formula	space group	system	functional	remark	result	expt.
Y2HfN2S2	I4/mmm	-	MACE-MPA-0 (machine-learned potential)	-	elastic stiffness constant C44 44.20 GPa; νH 0.271; polycrystalline P-wave velocity 5.995 km/s; transverse elastic wave velocity in the polycrystal 3.359 km/s; ΘD (elastic) 432.1 K	-
tetragonal Zr2Si	P4/nmm	-	PET-MAD-S 1.6 (machine-learned potential)	-	elastic stiffness constant C44 62.27 GPa; νH 0.309; polycrystalline P-wave velocity 5.438 km/s; transverse elastic wave velocity in the polycrystal 2.858 km/s; ΘD (elastic) 351.6 K	-
tetragonal Rb2TlGaCl6	P4/mmm	-	PET-OMat-S (machine-learned potential)	-	elastic stiffness constant C44 5.26 GPa; νH 0.324; polycrystalline P-wave velocity 3.025 km/s; transverse elastic wave velocity in the polycrystal 1.544 km/s; ΘD (elastic) 163.1 K	-
Bi2Sb4SeTe8	P3m1	-	PET-OMat-S+D3(BJ) (machine-learned potential)	-	elastic stiffness constant C44 27.07 GPa; νH 0.275	-
trigonal BaYCu2Ge2	P-3m1	-	PET-OMat-S (machine-learned potential)	-	elastic stiffness constant C44 28.35 GPa; νH 0.268; polycrystalline P-wave velocity 4.172 km/s; transverse elastic wave velocity in the polycrystal 2.350 km/s; ΘD (elastic) 275.8 K	-
tetragonal YAu4Hg2	I4/mmm	-	PET-OMAD-S (machine-learned potential)	-	elastic stiffness constant C44 7.21 GPa; νH 0.422	-
tetragonal GaAsS4	I-4	on the lattice of InAsS4	PET-OMat-S (machine-learned potential)	-	elastic stiffness constant C44 14.05 GPa; νH 0.158; polycrystalline P-wave velocity 3.057 km/s; transverse elastic wave velocity in the polycrystal 1.948 km/s; ΘD (elastic) 209.7 K	-
RuPt3	Pm-3m	-	r2SCAN meta-GGA	-	elastic stiffness constant C44 138.1 GPa; νH 0.329; polycrystalline P-wave velocity 4.776 km/s; transverse elastic wave velocity in the polycrystal 2.412 km/s; ΘD (elastic) 327.3 K	-
tetragonal Ca2ScAg4Ge3	P-4m2	-	MACE-MPA-0 (machine-learned potential)	-	elastic stiffness constant C44 22.40 GPa; νH 0.332; polycrystalline P-wave velocity 3.806 km/s; transverse elastic wave velocity in the polycrystal 1.909 km/s; ΘD (elastic) 228.2 K	-
CrAu5As	P4/mmm	-	PET-OMat-S (machine-learned potential)	not the ground state	elastic stiffness constant C44 25.24 GPa; νH 0.418; polycrystalline P-wave velocity 3.046 km/s; transverse elastic wave velocity in the polycrystal 1.144 km/s; ΘD (elastic) 145.2 K	-
rhombohedral FeZnGe2O6	R3	-	PET-OMat-S (machine-learned potential)	-	elastic stiffness constant C44 25.44 GPa; νH 0.352; polycrystalline P-wave velocity 6.244 km/s; transverse elastic wave velocity in the polycrystal 2.987 km/s; ΘD (elastic) 457.1 K	-
tetragonal InAl4AsSb4	I-4	at 1 GPa	PET-OMat-S (machine-learned potential)	-	elastic stiffness constant C44 35.65 GPa; νH 0.285; polycrystalline P-wave velocity 4.487 km/s; transverse elastic wave velocity in the polycrystal 2.462 km/s; ΘD (elastic) 265.3 K	-
rhombohedral Li2Cd2PSb	R3m	-	DFT (PBEsol)	-	elastic stiffness constant C44 28.51 GPa; νH 0.259; polycrystalline P-wave velocity 4.151 km/s; transverse elastic wave velocity in the polycrystal 2.369 km/s; ΘD (elastic) 282.8 K	-
Sc3Al	Pm-3m	on the lattice of Sc3Sn	HSE06 hybrid DFT	-	elastic stiffness constant C44 46.82 GPa; νH 0.222; polycrystalline P-wave velocity 6.050 km/s; transverse elastic wave velocity in the polycrystal 3.616 km/s; ΘD (elastic) 418.3 K	-
hexagonal Ag12Al5Zn	P-62m	-	MACE-MPA-0 (machine-learned potential)	-	elastic stiffness constant C44 28.02 GPa; νH 0.337; polycrystalline P-wave velocity 3.989 km/s; transverse elastic wave velocity in the polycrystal 1.980 km/s; ΘD (elastic) 258.2 K	-
hexagonal MgZrS2	P63/mmc	on the lattice of MgZrSe2	MACE-MPA-0+D3(BJ) (machine-learned potential)	-	elastic stiffness constant C44 26.03 GPa; νH 0.223; polycrystalline P-wave velocity 4.853 km/s; transverse elastic wave velocity in the polycrystal 2.898 km/s; ΘD (elastic) 353.0 K	-
cubic NbNi4Co	F-43m	-	r2SCAN meta-GGA	-	elastic stiffness constant C44 134.0 GPa; highest spin magnetic moment among all atomic sites 1.802 μ_B; νH 0.274; polycrystalline P-wave velocity 6.462 km/s; transverse elastic wave velocity in the polycrystal 3.605 km/s; ΘD (elastic) 525.5 K	-
rhombohedral Sc3GaAl3N7	R3m	-	PET-MAD-S 1.6 (machine-learned potential)	-	elastic stiffness constant C44 137.0 GPa; νH 0.217; polycrystalline P-wave velocity 9.631 km/s; transverse elastic wave velocity in the polycrystal 5.789 km/s; ΘD (elastic) 893.3 K	-
rhombohedral Co2BO3F	R-3c	-	r2SCAN meta-GGA	not the ground state	elastic stiffness constant C44 4.20 GPa; highest spin magnetic moment among all atomic sites 2.566 μ_B; νH 0.423	-
wurtzite GaSb	-	-	PET-MAD-S 1.6 (machine-learned potential)	-	elastic stiffness constant C44 26.11 GPa; νH 0.237; empirically predicted hardness HV 4.740 GPa; polycrystalline P-wave velocity 4.072 km/s; transverse elastic wave velocity in the polycrystal 2.389 km/s; ΘD (elastic) 256.9 K	GaSb (F-43m): longitudinal speed of sound = 4.3 km/s, transverse speed of sound = 2.52 km/s, Debye temperature = 266 K (referred to 0 K); GaSb (sphalerite, F-43m): Poisson's ratio = 0.3, Knoop hardness = 4.48 GPa (varies by 0.27 GPa with indenter orientation)
Sr4Te3	R-3m	-	MACE-MPA-0+D3(BJ) (machine-learned potential)	-	elastic stiffness constant C44 13.84 GPa; νH 0.277; polycrystalline P-wave velocity 3.125 km/s; transverse elastic wave velocity in the polycrystal 1.736 km/s; ΘD (elastic) 168.1 K	-
ZrCoNi2Al4	P4/mmm	-	PET-OMat-S (machine-learned potential)	-	elastic stiffness constant C44 89.12 GPa; νH 0.282; polycrystalline P-wave velocity 6.322 km/s; transverse elastic wave velocity in the polycrystal 3.481 km/s; ΘD (elastic) 479.9 K	-
rhombohedral Mg2Hg2S3Te	R3m	-	MACE-MPA-0+D3(BJ) (machine-learned potential)	-	elastic stiffness constant C44 9.47 GPa; νH 0.377; polycrystalline P-wave velocity 3.514 km/s; transverse elastic wave velocity in the polycrystal 1.564 km/s; ΘD (elastic) 175.4 K	-
rhombohedral Mg4PdAg2	R-3m	-	MACE-MPA-0 (machine-learned potential)	-	elastic stiffness constant C44 20.11 GPa; νH 0.309; polycrystalline P-wave velocity 4.036 km/s; transverse elastic wave velocity in the polycrystal 2.122 km/s; ΘD (elastic) 261.7 K	-
hexagonal Nb4AgAlC2	P-6m2	-	PET-OMat-S (machine-learned potential)	-	elastic stiffness constant C44 67.79 GPa; νH 0.289; polycrystalline P-wave velocity 5.901 km/s; transverse elastic wave velocity in the polycrystal 3.214 km/s; ΘD (elastic) 431.3 K	-
SrIr2Si2	I4/mmm	-	PET-OMAD-S (machine-learned potential)	-	elastic stiffness constant C44 87.59 GPa; νH 0.201; polycrystalline P-wave velocity 4.789 km/s; transverse elastic wave velocity in the polycrystal 2.928 km/s; ΘD (elastic) 370.9 K	-
rhombohedral V3Cr3Ge2	R32	-	MACE-MPA-0 (machine-learned potential)	-	elastic stiffness constant C44 120.1 GPa; νH 0.266; polycrystalline P-wave velocity 6.833 km/s; transverse elastic wave velocity in the polycrystal 3.859 km/s; ΘD (elastic) 548.4 K	-
trigonal RaMgBiH	P3m1	-	PET-MAD-S 1.6 (machine-learned potential)	-	elastic stiffness constant C44 15.47 GPa; νH 0.313; polycrystalline P-wave velocity 2.895 km/s; transverse elastic wave velocity in the polycrystal 1.511 km/s; ΘD (elastic) 163.1 K	-
Hf5MoNi4	P4/mmm	-	SevenNet-l3i5 (machine-learned potential)	-	elastic stiffness constant C44 31.40 GPa; νH 0.393; polycrystalline P-wave velocity 4.075 km/s; transverse elastic wave velocity in the polycrystal 1.709 km/s; ΘD (elastic) 225.6 K	-
tetragonal BeCN2	I-42d	-	PET-OMat-S (machine-learned potential)	-	elastic stiffness constant C44 45.22 GPa; νH 0.294; polycrystalline P-wave velocity 9.165 km/s; transverse elastic wave velocity in the polycrystal 4.950 km/s; ΘD (elastic) 773.5 K	-
Ti2Zr2O	P4/mmm	on the lattice of Hf2Zr2O	SevenNet-0 (machine-learned potential)	-	elastic stiffness constant C44 33.64 GPa; νH 0.321; polycrystalline P-wave velocity 4.407 km/s; transverse elastic wave velocity in the polycrystal 2.265 km/s; ΘD (elastic) 286.0 K	-
hexagonal LaNiCd	P-62m	-	MACE-MPA-0 (machine-learned potential)	-	elastic stiffness constant C44 33.93 GPa; νH 0.332; polycrystalline P-wave velocity 3.391 km/s; transverse elastic wave velocity in the polycrystal 1.700 km/s; ΘD (elastic) 200.8 K	-